r2SCAN+rVV10 shifted to the HSE06 gap run on C13H9ClO4 [P2_1] finished: refractive index at 589 nm (along b) = 1.90, refractive index at 589 nm (at 49° from c) = 1.91, refractive index at 589 nm (at 37° from a) = 2.33